Computed values

[r2SCAN meta-GGA] Li₂CrS₃ (space group C2/c, no. 15): electronic density of states at the Fermi level N(EF) = 0.24 per eV per atom